* OH-terminated α-cristobalite SiO2(101) with 4.9 single Si-OH groups per nm², band of the bend of OH bonded to Si (mixed with the Si-O stretch of OH bonded to Si; motion of the slab's own bonds; the 5th highest in wavenumber of 6 such; one mode per cell) at the reacting site before the step Si-O-H* + HfCl4 → Si-O-HfCl3* + HCl (earlier: SiCl4 binds at O-H and loses Cl as HCl, then H2O replaces the grafted group's Cl with OH, releasing HCl (three times)), supercell cross-section 1.6 nm²: r2SCAN+rVV10 (remark: not checked against measurements) infrared intensity per cell for polarization perpendicular to the surface 67 km/mol